Calculated properties

When substitutional In on the C site in 4H-silicon carbide (4H, C(h) site, charge state +2, 3 unpaired electrons, free-carrier scattering neglected, directionally averaged) is calculated with HSE06 (partly with r2SCAN force constants) + T-matrix and Boltzmann transport (remark: the same calculation in r2SCAN missed its lab check on dopants that give free carriers; the defect's scattering is probably a little low; leaves out scattering by the defect's spin or reorientation; from a small supercell, whose images affect the defect strongly), the critical defect concentration for a 10% drop in κL at room temperature is 2.5e+18 per cm³ and the critical defect concentration for a 50% drop in κL at room temperature is 3.6e+19 per cm³.